DFT results

According to HSE06, Li on Al's site next to Li on Al's site in wurtzite AlN in P63mc (charge -1, spin 1/2, about C1 symmetry, nucleus: N with 4 Al at 1.88 to 1.90 Å, 3.48 Å from the atom with the most spin) (remark: the ground state is unsure) has an a_iso(¹⁴N) of 4.88 MHz, a nitrogen-14 anisotropic hyperfine parameter (A∥ − a)/2 of 1.27 MHz, a quadrupolar coupling constant CQ for nitrogen-14 of 0.20 MHz, a quadrupole asymmetry parameter of 0.56, a net spin within the atom's Voronoi cell of 0.022 electrons and a s-orbital spin population in the atom's PAW sphere of 0.002 electrons.
At the DD-PBE0 on HSE06 geometries level, Ca on Ga's site next to Li on Ga's site in wurtzite GaN in P63mc (charge -2, spin 1/2, about Cs symmetry, nucleus: N with 2 Ga at 1.90 Å, 1 Li at 2.07 Å and 1 Ca at 2.19 Å, with the most spin) shows an a_iso(¹⁴N) of 26.2 MHz, a nitrogen-14 anisotropic hyperfine parameter (A∥ − a)/2 of 36.9 MHz, a quadrupolar coupling constant CQ for nitrogen-14 of 4.75 MHz and a net spin within the atom's Voronoi cell of 0.796 electrons.